Relaxed structures from a DFT study of interstitial Si near the interface of Si4O5N2 on Si(001)

They can include metastable forms and reference structures, such as a clean host or a free molecule. Learned potentials proposed many of the starting structures, and made any amorphous part.

A periodic cell (H6N22O54Si155, charge +2), relaxed in r2SCAN:
237
Lattice="11.5491 0 0 0 11.5491 0 -0.5436 -0.5228 28.8671" pbc="T T T"
O 10.923 7.33 0.163
O 0.408 11.347 0.286
O 3.309 11.323 0.316
Si 10.318 11.432 0.538
Si 9.309 3.843 0.594
O 5.143 6.027 0.578
Si 2.209 3.545 0.674
Si 4.563 7.535 0.654
Si 4.947 11.27 0.66
Si 5.212 3.286 0.852
Si 9.485 7.464 1.045
Si 2.271 7.583 1.044
Si 1.854 11.35 1.131
Si 9.569 1.796 1.835
O 5.595 8.091 1.78
Si 5.479 5.251 2.036
Si 1.794 5.513 2.031
Si 9.558 9.596 1.985
Si 5.494 1.465 2.159
Si 1.843 1.82 2.246
Si 9.391 5.517 2.244
Si 5.546 9.663 2.291
Si 1.819 9.426 2.392
Si 7.592 1.721 3.282
Si 11.362 1.86 3.429
Si 7.393 5.611 3.419
Si 11.413 5.554 3.443
Si 7.618 9.655 3.406
Si 3.656 5.556 3.507
Si 11.346 9.457 3.532
Si 3.699 1.722 3.646
Si 3.698 9.556 3.74
Si 7.498 3.655 4.739
Si 7.501 7.609 4.712
Si 7.587 -0.066 4.833
Si 11.358 7.496 4.82
Si 11.367 11.448 4.795
Si 3.702 3.686 4.922
Si 11.381 3.702 4.874
Si 3.7 7.506 4.877
Si 3.647 11.437 5.054
Si 9.409 7.529 6.14
Si 9.481 -0.108 6.201
Si 1.75 3.682 6.243
Si 5.646 3.672 6.219
Si 9.414 3.7 6.168
Si 1.738 7.53 6.189
Si 5.641 7.552 6.186
Si 5.659 11.423 6.226
Si 1.673 11.431 6.257
Si 9.418 5.627 7.543
Si 1.708 9.47 7.535
Si 9.444 9.475 7.511
Si 1.725 1.778 7.612
Si 5.625 1.765 7.592
Si 9.453 1.792 7.571
Si 1.745 5.627 7.581
Si 5.648 5.624 7.553
Si 5.616 9.477 7.551
Si 3.679 1.751 8.917
Si 7.534 1.756 8.938
Si 3.697 5.631 8.914
Si 7.532 5.628 8.947
Si 11.352 5.629 8.925
Si 3.647 9.492 8.867
Si 7.537 9.486 8.905
Si 11.356 9.481 8.901
Si 11.364 1.778 8.954
Si 3.657 7.594 10.249
Si -0.179 -0.164 10.304
Si 3.654 -0.171 10.275
Si 7.52 -0.162 10.31
Si -0.178 3.693 10.289
Si 3.682 3.674 10.254
Si 7.517 3.677 10.267
Si -0.177 7.584 10.268
Si 7.529 7.58 10.274
Si 5.56 -0.164 11.647
Si 9.43 3.639 11.607
Si 1.768 3.654 11.626
Si 5.596 3.681 11.618
Si 1.744 7.557 11.646
Si 9.458 7.603 11.621
Si 5.581 7.658 11.6
Si 1.758 -0.173 11.676
Si 9.45 -0.157 11.671
Si 9.468 5.608 12.828
Si 5.535 5.691 12.831
Si 1.75 5.582 12.947
Si 1.74 1.751 13.049
Si 5.555 1.752 13.001
Si 9.435 1.756 13.044
Si 1.796 9.462 13.067
Si 5.61 9.524 13.094
Si 9.439 9.494 13.061
Si 7.507 5.769 14.034
Si -0.225 5.425 14.223
Si 3.691 5.665 14.286
Si -0.192 1.709 14.427
Si 7.47 1.716 14.364
Si 3.669 1.811 14.422
Si -0.164 9.418 14.381
Si 3.709 9.459 14.506
Si 7.547 9.62 14.5
Si 7.309 3.846 15.268
Si -0.146 7.354 15.491
Si 7.506 7.549 15.581
Si 3.605 3.805 15.731
Si -0.198 -0.239 15.796
Si 3.741 -0.105 15.799
Si -0.273 3.611 15.822
Si 3.729 7.471 15.837
Si 7.61 -0.021 16.042
Si 9.05 3.841 16.72
Si 9.468 7.069 16.737
Si 5.612 4.438 16.789
Si 5.754 6.789 16.931
Si 1.675 6.89 16.865
Si 1.745 0.184 16.985
H 1.728 1.682 17.035
Si 1.696 4.38 17.038
Si 5.578 -0.048 17.301
N 9.236 5.418 17.385
Si 9.663 -0.039 17.455
O 8.304 2.751 17.783
O 1.359 7.929 18.13
O 5.356 10.111 18.223
O 6.034 3.95 18.344
N 5.653 1.334 18.436
N 9.75 7.611 18.399
O 10.225 1.1 18.549
O 1.986 3.732 18.54
O 6.218 6.968 18.513
O 9.47 10.239 18.471
Si 6.898 2.6 18.598
Si 9.643 5.98 18.912
Si 1.845 -0.025 19.308
O 11.054 5.368 19.44
Si 9.322 8.914 19.366
N 3.545 -0.102 19.63
Si 1.789 8.37 19.602
O 3.391 8.673 19.577
Si 4.415 9.941 19.552
Si 4.542 1.316 19.784
N 1.042 1.503 19.935
Si 7.08 7.054 19.873
Si 10.867 1.371 20.016
Si 1.934 3.044 20.001
N 7.756 8.655 19.999
N 1.16 10 20.028
O 7.395 2.331 20.115
N 8.44 5.921 20.114
O 1.321 7.051 20.529
N 3.485 2.526 20.567
Si 0.426 5.658 20.735
O 10.308 9.034 20.746
O 7.555 -0.302 20.801
O 5.388 9.705 20.83
O 10.144 2.541 20.887
O 10.627 0.067 20.98
O 1.318 4.286 20.96
H 6.126 6.832 20.962
Si -0.181 10.216 21.025
Si 6.996 9.749 21.057
Si 7.041 1.187 21.225
N 5.361 1.148 21.351
Si 8.985 5.652 21.699
N 10.751 5.86 22.002
H 2.872 0.547 22.098
Si 3.877 1.622 22.061
Si 9.239 2.685 22.246
O 8.627 4.179 22.259
O 8 1.653 22.449
O 8.152 6.72 22.588
O 7.334 9.287 22.596
O 0.42 10.206 22.714
Si 0.853 8.461 23.134
Si 7.268 7.847 23.326
O 5.689 7.429 23.402
O 3.95 2.052 23.641
O 10.175 2.465 23.55
H 1.553 5.136 23.675
Si 10.962 6.055 23.676
O 10.835 7.835 23.933
Si 1.021 10.979 24.204
H 7.063 4.454 24.313
N 0.87 5.488 24.338
O 2.514 -0.052 24.397
O 3.273 8.07 24.386
O 9.69 5.62 24.53
O 0.006 0.552 24.623
Si 4.774 7.497 24.728
Si 3.625 1.08 24.927
Si 10.445 1.719 24.944
N 7.888 7.801 24.938
N 0.926 9.338 24.906
N 7.123 4.981 25.174
O 4.926 0.266 25.421
O 4.618 6.017 25.39
Si 8.374 6.121 25.36
Si 10.836 8.758 25.373
O 9.861 9.995 25.468
O 9.187 0.954 25.598
Si 2.286 8.448 25.623
N 5.387 8.633 25.852
O 11.011 2.793 25.98
Si 1.358 5.528 26.018
N 7.284 10.567 26.036
O 3.043 1.961 26.14
Si 7.068 8.852 26.072
Si 5.751 5.138 26.199
O 1.851 7.059 26.277
Si 8.885 11.072 26.29
O 2.498 4.466 26.4
O 10.911 7.844 26.646
Si 5.937 -0.065 26.675
O 2.945 9.453 26.655
N 5.116 3.669 26.807
Si 3.425 3.286 27.049
N 0.003 5.237 27.014
N 8.864 6.17 26.974
Si 4.456 9.133 27.208
O 6.509 1.311 27.298
Si -0.381 3.59 27.379
O 6.302 6.058 27.426
Si 10.452 6.47 27.458
O 7.471 8.395 27.577
O 9.241 -0.505 27.854
N 5.106 10.559 27.896
Si 6.098 2.756 27.96
Si 7.625 6.808 28.004
O 0.756 2.81 28.19
O 4.302 7.882 28.187
O 9.905 3.596 28.337
O 7.458 3.458 28.47
H 1.211 7.303 28.552
N 3.207 2.981 28.744

A periodic cell (H6N22O54Si155, charge +2), relaxed in r2SCAN:
237
Lattice="11.5491 0 0 0 11.5491 0 -0.5436 -0.5228 28.8671" pbc="T T T"
O 10.889 7.313 0.174
O 3.293 11.338 0.321
O 0.386 11.363 0.294
Si 10.291 11.434 0.498
Si 9.277 3.86 0.578
O 5.13 6.033 0.584
Si 4.555 7.546 0.647
Si 4.933 11.274 0.637
Si 2.177 3.565 0.666
Si 5.188 3.294 0.834
Si 9.444 7.464 1.017
Si 2.257 7.597 1.019
Si 1.833 11.361 1.12
Si 9.545 1.802 1.813
O 5.561 8.091 1.806
Si 5.458 5.254 2.036
Si 1.776 5.535 2.03
Si 9.533 9.598 1.965
Si 5.479 1.472 2.146
Si 1.821 1.834 2.242
Si 9.357 5.53 2.238
Si 5.527 9.671 2.29
Si 1.803 9.431 2.383
Si 7.576 1.728 3.271
Si 11.336 1.868 3.415
Si 7.372 5.614 3.424
Si 11.386 5.565 3.43
Si 7.603 9.665 3.398
Si 3.635 5.564 3.506
Si 11.322 9.467 3.514
Si 3.684 1.732 3.634
Si 3.676 9.569 3.737
Si 7.484 3.659 4.74
Si 7.485 7.62 4.709
Si 7.572 -0.057 4.828
Si 11.343 7.507 4.813
Si 11.35 11.455 4.789
Si 3.688 3.693 4.921
Si 11.364 3.711 4.864
Si 3.688 7.516 4.877
Si 3.635 11.449 5.054
Si 9.395 7.54 6.136
Si 9.466 -0.099 6.199
Si 1.734 3.689 6.237
Si 5.633 3.676 6.219
Si 9.402 3.707 6.166
Si 1.723 7.541 6.185
Si 5.63 7.563 6.187
Si 5.648 11.433 6.227
Si 1.657 -0.108 6.253
Si 9.41 5.636 7.54
Si 1.702 9.48 7.535
Si 9.436 9.484 7.511
Si 1.717 1.787 7.612
Si 5.616 1.773 7.598
Si 9.445 1.801 7.574
Si 1.736 5.634 7.576
Si 5.638 5.632 7.553
Si 5.609 9.487 7.554
Si 3.671 1.758 8.921
Si 7.528 1.764 8.945
Si 3.689 5.639 8.913
Si 7.526 5.636 8.948
Si 11.345 5.638 8.922
Si 3.641 9.501 8.87
Si 7.531 9.494 8.91
Si 11.349 9.49 8.901
Si 11.356 1.784 8.957
Si -0.179 -0.157 10.307
Si 3.654 -0.163 10.281
Si 7.519 -0.155 10.318
Si -0.18 3.703 10.289
Si 3.678 3.684 10.256
Si 7.516 3.688 10.274
Si -0.178 7.591 10.269
Si 3.655 7.6 10.25
Si 7.526 7.586 10.279
Si 9.434 3.648 11.614
Si 1.765 3.665 11.63
Si 5.591 3.693 11.626
Si 9.46 7.609 11.626
Si 5.577 7.664 11.607
Si 1.758 -0.168 11.682
Si 5.56 -0.157 11.659
Si 9.453 -0.153 11.678
Si 1.743 7.564 11.651
Si 9.479 5.616 12.84
Si 5.53 5.701 12.846
Si 1.742 1.76 13.048
Si 5.559 1.764 13.009
Si 1.752 5.592 12.956
Si 9.444 1.762 13.05
Si 1.802 9.466 13.074
Si 5.612 9.527 13.106
Si 9.448 9.497 13.071
Si 7.511 5.779 14.039
Si -0.213 5.436 14.247
Si 3.686 5.679 14.309
Si -0.181 1.711 14.438
Si 7.479 1.73 14.373
Si 3.667 1.824 14.427
Si -0.151 9.416 14.396
Si 3.711 9.46 14.523
Si 7.555 9.622 14.51
Si 7.327 3.861 15.281
Si -0.125 7.361 15.525
Si 7.527 7.549 15.591
Si 3.607 3.811 15.745
Si -0.177 -0.24 15.804
Si 3.737 -0.092 15.801
Si -0.259 3.611 15.835
Si 3.728 7.478 15.876
Si 7.631 -0.012 16.045
Si 9.069 3.854 16.74
Si 5.62 4.444 16.794
Si 9.486 7.074 16.768
Si 5.774 6.796 16.943
Si 1.679 6.882 16.933
Si 1.757 0.174 17.024
H 1.732 1.671 17.077
Si 1.705 4.373 17.072
Si 5.585 -0.041 17.285
N 9.285 5.42 17.414
Si 9.689 -0.04 17.466
O 8.305 2.75 17.776
O 1.355 7.848 18.24
O 5.341 10.106 18.181
O 6.03 3.942 18.349
N 9.778 7.624 18.412
O 10.259 1.122 18.523
N 5.656 1.326 18.451
O 6.265 6.968 18.51
O 9.483 10.24 18.465
Si 6.907 2.601 18.6
O 1.998 3.702 18.566
Si 9.699 5.997 18.946
Si 1.841 -0.064 19.359
Si 9.383 8.928 19.401
O 11.129 5.432 19.471
Si 4.429 9.914 19.519
O 3.407 8.656 19.572
N 3.562 -0.123 19.678
Si 1.795 8.361 19.696
Si 4.554 1.291 19.794
Si 7.129 7.048 19.878
Si 10.87 1.33 20.024
N 1.057 1.478 19.977
Si 1.902 3.044 20.04
N 7.796 8.655 19.996
O 7.417 2.329 20.109
N 8.48 5.917 20.126
N 1.187 9.988 20.088
N 3.481 2.516 20.602
O 1.352 7.097 20.697
O 7.563 -0.308 20.791
Si 0.434 5.7 20.828
O 10.353 9.023 20.763
O 5.42 9.71 20.788
O 10.587 0.005 20.903
O 10.167 2.52 20.881
H 6.142 6.837 20.938
O 1.322 4.29 20.994
Si 7.032 9.732 21.051
Si 7.112 1.186 21.226
Si -0.139 10.197 21.165
N 5.414 1.186 21.37
Si 9.003 5.648 21.734
N 10.738 5.874 22.039
H 3.038 0.492 22.058
Si 3.995 1.756 22.075
O 8.632 4.154 22.239
Si 9.291 2.685 22.259
O 8.05 1.64 22.453
O 8.078 6.69 22.564
O 7.309 9.275 22.593
O 0.477 10.411 22.688
Si 3.573 10.588 22.801
Si 7.218 7.823 23.317
O 5.617 7.463 23.366
O 10.234 2.445 23.543
O 3.877 2.103 23.653
Si 10.945 6.171 23.726
H 1.242 4.743 23.753
O 10.799 7.763 24.072
O 2.573 -0.12 24.237
Si 0.91 10.885 24.184
H 7.066 4.394 24.338
N 0.848 5.482 24.322
O 3.212 8.14 24.344
O 9.631 5.553 24.47
O 0.155 0.641 24.695
Si 4.699 7.531 24.697
N 7.819 7.767 24.921
Si 3.596 1.108 24.955
Si 10.503 1.718 24.955
N 0.861 9.503 25.145
N 7.086 4.971 25.168
Si 8.366 6.1 25.328
O 4.899 0.299 25.417
O 4.575 6.048 25.37
Si 10.876 8.757 25.353
O 9.79 9.946 25.408
O 9.232 0.932 25.569
Si 2.18 8.516 25.574
N 5.359 8.655 25.817
O 10.978 2.842 25.986
Si 1.326 5.566 25.978
Si 7.046 8.85 26.036
N 7.265 10.577 26.014
O 2.966 1.962 26.139
Si 5.71 5.16 26.168
O 1.807 7.093 26.228
Si 8.898 11.04 26.235
O 2.456 4.482 26.393
O 2.95 9.432 26.644
Si 5.938 -0.066 26.673
O 10.863 7.935 26.731
N 5.067 3.678 26.781
Si 3.375 3.315 27.042
N -0.01 5.286 27.025
N 8.848 6.177 26.952
Si 4.441 9.126 27.182
O 6.48 1.328 27.281
Si -0.409 3.649 27.373
O 6.268 6.053 27.411
Si 10.434 6.531 27.444
O 7.428 8.4 27.553
O 9.224 11.035 27.822
Si 6.065 2.775 27.932
N 5.087 10.565 27.881
Si 7.6 6.812 27.96
O 0.721 2.85 28.194
O 4.335 7.898 28.201
O 9.882 3.622 28.347
O 7.422 3.47 28.462
H 1.191 7.32 28.532
N 3.176 2.991 28.739

A periodic cell (H6N22O54Si155, charge +2), relaxed in r2SCAN:
237
Lattice="11.5491 0 0 0 11.5491 0 -0.5436 -0.5228 28.8671" pbc="T T T"
O 10.918 7.393 0.186
O 0.419 11.386 0.312
O 3.327 11.37 0.338
Si 10.326 11.463 0.519
Si 9.316 3.923 0.637
O 5.185 6.078 0.603
Si 2.201 3.614 0.67
Si 4.595 7.585 0.661
Si 4.966 11.316 0.663
Si 5.225 3.351 0.877
Si 9.475 7.511 1.038
Si 2.291 7.627 1.018
Si 1.867 11.389 1.136
Si 9.566 1.833 1.82
O 5.573 8.121 1.848
Si 1.79 5.57 2.031
Si 9.556 9.634 1.985
Si 5.491 5.303 2.065
Si 5.497 1.51 2.162
Si 1.84 1.868 2.233
Si 9.38 5.584 2.278
Si 5.546 9.707 2.31
Si 1.829 9.454 2.384
Si 7.596 1.748 3.279
Si 11.358 1.882 3.417
Si 11.413 5.591 3.449
Si 7.623 9.684 3.411
Si 3.648 5.589 3.512
Si 7.392 5.646 3.454
Si 11.35 9.475 3.52
Si 3.693 1.753 3.639
Si 3.693 9.585 3.748
Si 7.498 3.671 4.744
Si 7.497 7.642 4.727
Si 11.364 -0.085 4.783
Si 7.583 -0.041 4.832
Si 11.359 7.521 4.826
Si 3.697 3.71 4.92
Si 11.378 3.72 4.864
Si 3.695 7.531 4.882
Si 3.637 -0.082 5.052
Si 9.407 7.537 6.143
Si 9.48 -0.105 6.193
Si 1.743 3.685 6.238
Si 5.64 3.674 6.217
Si 9.414 3.703 6.166
Si 1.735 7.535 6.195
Si 5.634 7.56 6.192
Si 5.652 11.427 6.219
Si 1.663 11.434 6.251
Si 9.414 5.627 7.538
Si 1.701 9.472 7.533
Si 5.606 9.481 7.55
Si 9.439 9.476 7.508
Si 1.715 1.774 7.605
Si 5.616 1.76 7.587
Si 9.449 1.788 7.565
Si 1.738 5.623 7.58
Si 5.642 5.622 7.551
Si 3.668 1.723 8.906
Si 7.527 1.735 8.929
Si 11.355 1.757 8.948
Si 3.692 5.609 8.914
Si 7.527 5.611 8.942
Si 11.344 5.611 8.922
Si 3.638 9.474 8.863
Si 7.529 9.47 8.899
Si 11.348 9.464 8.896
Si 3.673 3.637 10.242
Si 3.646 7.572 10.244
Si 7.51 -0.187 10.305
Si -0.19 3.666 10.28
Si 7.509 3.652 10.255
Si -0.188 7.563 10.263
Si 7.519 7.56 10.268
Si -0.189 11.36 10.297
Si 3.643 11.35 10.271
Si 5.55 -0.21 11.641
Si 1.758 3.612 11.608
Si 5.586 3.628 11.604
Si 9.418 3.594 11.595
Si 1.73 7.519 11.641
Si 5.57 7.618 11.593
Si 9.447 7.564 11.616
Si 9.44 -0.201 11.664
Si 1.745 11.331 11.668
Si 5.498 5.636 12.804
Si 9.455 5.559 12.812
Si 1.736 5.532 12.929
Si 1.732 1.705 13.027
Si 5.561 1.696 12.996
Si 9.425 1.705 13.035
Si 1.779 9.417 13.066
Si 9.427 9.45 13.06
Si 5.594 9.478 13.095
Si 7.472 5.677 13.985
Si -0.235 5.349 14.201
Si 3.666 5.614 14.276
Si 7.477 1.627 14.377
Si -0.199 1.656 14.406
Si 3.661 1.772 14.39
Si -0.182 9.341 14.385
Si 3.69 9.402 14.505
Si 7.536 9.534 14.504
Si 7.291 3.768 15.245
Si -0.183 7.264 15.481
Si 7.443 7.436 15.531
Si 3.579 3.745 15.712
Si 3.747 -0.139 15.761
Si -0.285 3.536 15.814
Si 3.684 7.413 15.84
Si -0.184 11.252 15.781
Si 7.605 -0.136 16.091
Si 9.391 6.899 16.646
Si 9.028 3.722 16.698
Si 5.589 4.36 16.756
Si 1.76 0.209 16.936
Si 5.705 6.702 16.91
Si 1.631 6.798 16.865
H 1.711 1.704 16.956
Si 1.684 4.309 17.041
Si 5.542 -0.086 17.306
N 9.215 5.282 17.392
Si 9.729 -0.055 17.477
O 8.258 2.61 17.726
O 1.294 7.786 18.164
O 5.262 10.075 18.205
O 6.022 3.884 18.314
N 9.613 7.528 18.263
N 5.599 1.276 18.465
O 6.167 6.846 18.494
O 10.249 1.099 18.559
Si 6.868 2.53 18.581
O 2.01 3.684 18.55
O 9.854 10.188 18.716
Si 9.604 5.919 18.901
Si 1.81 0.006 19.248
Si 9.174 8.712 19.306
O 11.055 5.445 19.455
Si 4.359 9.906 19.547
Si 1.738 8.307 19.602
O 3.329 8.651 19.557
N 3.481 -0.134 19.7
Si 4.514 1.28 19.833
Si 7.006 6.966 19.865
N 7.606 8.635 19.882
N 1.061 9.982 19.886
N 1.033 1.497 19.951
Si 1.91 3.059 20.038
Si 10.864 1.368 20.061
O 7.402 2.298 20.088
N 8.43 5.924 20.131
Si 10.949 10.149 20.181
N 3.464 2.513 20.625
O 1.298 7.098 20.642
O 10.208 8.801 20.616
O 7.525 -0.328 20.73
Si 0.378 5.702 20.809
O 5.336 9.711 20.82
O 10.582 -0.028 20.886
O 10.157 2.516 20.934
O 1.281 4.303 20.956
H 6.051 6.776 20.954
Si 6.948 9.731 21.025
Si 7.076 1.167 21.215
N 5.386 1.159 21.37
Si 8.984 5.665 21.755
N 10.723 5.902 22.042
Si 3.979 1.738 22.128
H 3.046 0.52 22.202
O 8.61 4.163 22.243
Si 2.453 10.327 22.187
Si 9.254 2.688 22.306
O 8.029 1.619 22.435
O 8.048 6.719 22.547
O 7.335 9.277 22.529
O 1.059 10.808 22.846
Si 7.223 7.862 23.331
O 5.625 7.527 23.381
O 10.195 2.461 23.584
O 3.986 2.163 23.682
Si 10.98 6.241 23.734
H 1.174 4.699 23.834
O 10.897 7.84 24.069
H 7.083 4.472 24.35
N 0.873 5.526 24.334
O 9.645 5.645 24.45
O 3.232 8.215 24.369
Si 1.131 -0.425 24.486
O 2.675 0.054 24.627
Si 4.714 7.605 24.723
O 0.147 0.759 24.869
N 7.852 7.837 24.919
Si 3.723 1.224 25.047
Si 10.47 1.805 25.039
N 7.118 5.047 25.179
N 0.901 9.616 25.215
Si 8.396 6.172 25.345
O 4.611 6.117 25.392
Si 10.925 8.852 25.353
O 9.819 10.024 25.387
O 5.076 0.489 25.478
O 9.206 1.007 25.632
Si 2.216 8.603 25.609
N 5.397 8.715 25.839
O 10.885 2.987 26.024
Si 1.358 5.641 26.002
Si 7.081 8.914 26.055
N 7.308 10.631 26.052
O 3.077 2.118 26.197
Si 5.751 5.236 26.194
O 1.801 7.178 26.221
Si 8.933 -0.464 26.261
O 2.516 4.607 26.454
Si 6.017 0.021 26.741
O 10.867 8.015 26.723
O 2.992 9.47 26.706
N 5.138 3.767 26.843
N 8.886 6.237 26.962
Si 3.441 3.438 27.103
N 0.026 5.37 27.054
Si 4.494 9.186 27.214
O 6.579 1.383 27.412
Si -0.385 3.744 27.421
O 6.309 6.139 27.424
Si 10.468 6.615 27.456
O 7.485 8.46 27.564
O 9.28 -0.497 27.838
N 5.137 10.626 27.913
Si 6.126 2.851 27.992
Si 7.645 6.875 27.978
O 0.776 2.913 28.165
O 4.405 7.955 28.235
O 7.483 3.567 28.5
O 9.961 3.727 28.46
H 1.226 7.352 28.532
N 3.218 3.081 28.788

A periodic cell (H6N22O54Si155, charge +1, net moment 1 μB), relaxed in r2SCAN:
237
Lattice="11.5491 0 0 0 11.5491 0 -0.5436 -0.5228 28.8671" pbc="T T T"
O 10.938 7.424 0.187
O 0.44 11.386 0.332
O 3.363 11.396 0.366
Si 2.233 3.612 0.642
O 5.221 6.087 0.625
Si 10.35 11.484 0.57
Si 9.358 3.939 0.663
Si 4.627 7.59 0.693
Si 5.001 11.331 0.7
Si 5.261 3.362 0.882
Si 2.317 7.641 1.041
Si 9.497 7.53 1.058
Si 1.896 11.401 1.154
Si 9.588 1.852 1.851
O 5.563 8.117 1.914
Si 1.809 5.567 2.019
Si 9.573 9.649 2.009
Si 5.514 5.305 2.085
Si 5.521 1.528 2.183
Si 1.858 1.886 2.232
Si 9.402 5.602 2.296
Si 5.557 9.714 2.347
Si 1.853 9.468 2.405
Si 7.614 1.761 3.3
Si 11.382 1.897 3.431
Si 7.638 9.691 3.431
Si 3.659 5.591 3.514
Si 11.437 5.599 3.454
Si 7.411 5.656 3.47
Si 11.369 9.485 3.534
Si 3.706 1.768 3.645
Si 3.704 9.6 3.778
Si 7.507 7.649 4.741
Si 11.375 -0.074 4.791
Si 7.593 -0.032 4.846
Si 7.511 3.68 4.759
Si 11.37 7.528 4.83
Si 3.701 3.719 4.928
Si 11.39 3.733 4.874
Si 3.7 7.534 4.887
Si 3.64 -0.063 5.065
Si 9.418 7.54 6.149
Si 5.656 -0.114 6.226
Si 9.489 -0.099 6.201
Si 1.749 3.692 6.247
Si 5.645 3.68 6.222
Si 9.425 3.709 6.175
Si 1.74 7.542 6.198
Si 5.638 7.563 6.195
Si 1.666 -0.106 6.26
Si 9.415 5.632 7.544
Si 1.699 9.476 7.534
Si 5.602 9.484 7.549
Si 9.441 9.48 7.512
Si 1.709 1.78 7.61
Si 5.615 1.766 7.59
Si 9.452 1.792 7.572
Si 1.734 5.632 7.579
Si 5.641 5.628 7.552
Si 3.662 1.723 8.903
Si 7.525 1.735 8.928
Si 3.685 5.616 8.903
Si 7.523 5.613 8.94
Si 11.344 5.616 8.924
Si 3.632 9.474 8.86
Si 7.524 9.469 8.896
Si 11.347 9.466 8.899
Si 11.353 1.76 8.956
Si 3.653 3.646 10.22
Si 7.498 3.653 10.248
Si 3.635 7.571 10.239
Si 11.352 3.672 10.279
Si 7.508 7.559 10.265
Si 11.354 7.564 10.265
Si 3.63 11.348 10.264
Si 7.499 11.36 10.3
Si 11.352 11.36 10.3
Si 1.752 3.607 11.601
Si 5.558 3.63 11.572
Si 9.407 3.599 11.585
Si 1.723 7.514 11.639
Si 5.554 7.616 11.587
Si 9.434 7.566 11.611
Si 5.533 11.335 11.629
Si 9.426 -0.204 11.658
Si 1.736 11.324 11.668
Si 5.479 5.624 12.784
Si 9.436 5.561 12.805
Si 1.723 5.524 12.924
Si 1.717 1.701 13.02
Si 5.512 1.709 12.955
Si 9.405 1.711 13.015
Si 1.762 9.406 13.066
Si 9.406 9.445 13.055
Si 5.574 9.472 13.084
Si 7.446 5.683 13.97
Si -0.252 5.339 14.19
Si 7.42 1.666 14.303
Si 3.657 5.591 14.266
Si -0.216 1.63 14.383
Si 3.641 1.741 14.393
Si -0.202 9.335 14.379
Si 3.674 9.393 14.503
Si 7.506 9.561 14.487
Si 7.273 3.776 15.232
Si -0.205 7.249 15.472
Si 7.409 7.446 15.502
Si 3.564 3.72 15.705
Si 3.701 -0.164 15.785
Si 11.236 3.51 15.785
Si 3.676 7.388 15.822
Si -0.226 11.245 15.764
Si 7.542 -0.04 15.982
Si 9.347 6.867 16.607
Si 9.005 3.697 16.699
Si 5.572 4.353 16.748
Si 1.624 6.749 16.834
Si 5.698 6.694 16.915
Si 1.707 0.138 16.967
H 1.683 1.634 16.976
Si 1.649 4.257 17.019
Si 5.528 -0.085 17.299
Si 9.581 -0.059 17.356
N 9.197 5.255 17.379
O 8.229 2.604 17.729
O 1.349 7.712 18.146
N 9.506 7.513 18.195
O 5.325 10.073 18.213
O 9.22 10.169 18.237
O 6.003 3.882 18.299
N 5.584 1.277 18.45
O 10.169 0.981 18.521
O 1.914 3.611 18.523
O 6.173 6.81 18.495
Si 6.839 2.523 18.589
Si 9.571 5.946 18.878
Si 9.088 8.834 19.105
Si 1.795 -0.121 19.289
O 11.025 5.468 19.437
O 3.417 8.591 19.514
Si 4.388 9.898 19.547
N 3.491 -0.17 19.641
Si 1.821 8.271 19.564
Si 4.474 1.259 19.815
N 0.98 1.379 19.927
Si 7.013 6.985 19.867
N 7.582 8.629 19.875
N 1.123 9.866 19.867
Si 10.814 1.151 20.016
Si 1.841 2.948 20.006
O 7.354 2.318 20.105
N 8.431 5.917 20.147
O 10.16 8.766 20.332
N 3.404 2.463 20.587
O 1.386 7.018 20.595
Si 0.412 5.671 20.744
O 7.51 -0.309 20.77
O 10.571 -0.241 20.829
O 5.335 9.709 20.85
Si -0.312 9.841 20.802
O 10.119 2.312 20.914
O 1.216 4.229 20.916
H 6.069 6.762 20.965
Si 6.952 9.733 21.005
Si 7.015 1.181 21.231
N 5.33 1.142 21.357
Si 9.032 5.666 21.737
N 10.793 5.995 22.029
Si 3.865 1.622 22.115
H 2.888 0.534 22.246
Si 9.289 2.599 22.292
O 8.81 4.149 22.266
O 7.964 1.663 22.461
O 7.384 9.257 22.511
O 8.099 6.662 22.622
Si 0.56 9.134 22.776
O 0.714 10.722 23.194
Si 7.267 7.865 23.323
O 5.669 7.539 23.424
O 10.243 2.316 23.57
O 4.033 2.142 23.662
H 1.735 5.534 23.749
Si 11.089 6.321 23.685
O 11.037 8.131 23.926
H 7.114 4.588 24.286
N 0.963 5.703 24.386
O 9.817 5.878 24.541
O 3.262 8.198 24.492
Si 1.182 -0.369 24.689
O 2.712 0.069 24.704
Si 4.767 7.616 24.768
N 7.92 7.889 24.918
Si 3.773 1.25 25.027
Si 10.503 1.817 25.082
O 0.23 0.822 25.169
N 7.206 5.082 25.164
O 4.677 6.109 25.4
Si 8.453 6.24 25.357
O 5.112 0.511 25.522
Si 10.987 8.955 25.472
N 0.98 9.643 25.454
O 9.871 10.085 25.475
O 9.22 1.049 25.688
Si 2.309 8.615 25.766
N 5.463 8.717 25.884
O 10.808 3.084 26.011
Si 1.42 5.695 26.082
Si 7.142 8.943 26.064
N 7.343 10.657 26.08
O 3.141 2.159 26.185
Si 5.829 5.242 26.191
Si 8.944 -0.403 26.325
O 1.913 7.198 26.416
O 2.575 4.642 26.475
O 10.878 7.906 26.636
Si 6.052 0.049 26.771
O 3.1 9.509 26.816
N 5.209 3.783 26.85
N 8.901 6.214 26.988
Si 3.505 3.458 27.097
N 0.072 5.366 27.079
Si 4.604 9.197 27.281
O 6.64 1.401 27.442
Si -0.356 3.74 27.426
O 6.347 6.153 27.432
Si 10.478 6.566 27.476
O 7.564 8.471 27.566
O 9.286 -0.462 27.896
Si 6.181 2.87 28.007
Si 7.674 6.885 27.999
N 5.224 10.643 27.974
O 0.819 2.888 28.123
O 4.514 7.961 28.293
O 7.543 3.587 28.504
O 10.037 3.75 28.523
H 1.218 7.394 28.578
N 3.261 3.095 28.781
